Simulation summary

GaN(0001) with 7.6 × 10¹⁴ HF/cm² adsorbed on an initial termination of 75% Ga–NH2 and 25% Ga–NH3, reaction HF(g) → HF(surface, split or whole), periodic surface cell, 1.05 nm² in area; rev-vdW-DF2//r2SCAN+rVV10 (remark: not checked against measurements; the polar slab has an unscreened field); mean reaction energy (from zero up to this coverage): -1.31 eV; mean reaction energy (from 5.7 per nm² up to this coverage): -1.20 eV